DFT results

At the HSE level, CuAg2VTe4 (P-42m, #111) (remark: doubtful: it includes the strain energy of another functional's geometry) shows an energy of mixing from Cu3VTe4 and Ag3VTe4 in the P-43m structure of -3.419 meV/atom.